Simulation summary

formula & system & theory & remark & result \\
\hline
reaction MoO2(acac)2* + H* → MoO2(acac)* + Hacac* on Mo(321) precovered with 7.8 H per nm² & 1.67 nm² cell, Hacac: acetylacetone (enol), acac: acetylacetonate & rev-vdW-DF2 & the barrier may be far too high, as the path may not begin at the reactant's lowest pose; DFT didn't follow the whole path & stretched Mo-O bond length in the TS geometry (bond breaking) 2.00 Å; oxygen-hydrogen distance in the activated complex (bond being formed) 2.25 Å; rigid-slab imaginary frequency at the first-order saddle point, given as a positive number 144 cm⁻¹; q$_{Bader}$(ads) at the TS -2.74 e; ZPVE correction to the forward barrier height 0.06 eV \\
O transfer to the surface (MoOCl$_{4}$* → MoCl$_{4}$* + O*) on the Si-terminated Mo$_{3}$Si(110) slab with a preadsorbed H layer of 14.8 atoms nm⁻² & lateral cell area: 1.35 nm² & rev-vdW-DF2 & the saddle has no imaginary mode on a rigid slab; the layer rearranges into a higher form than its reference, and a lower one may exist; the saddle is mainly another motion than the bond's breaking & stretched Mo-O bond length in the TS geometry (bond breaking) 3.20 Å; q$_{Bader}$(ads) at the TS -2.63 e; ZPVE correction to the forward barrier height 0.00 eV \\